First-principles data

* iron (P6/mmm): SCAN+rVV10 net magnetic moment 2.29 μB/atom; vs experiment: Fe (α, bcc): saturation moment per atom = 2.2 μB (low temperature)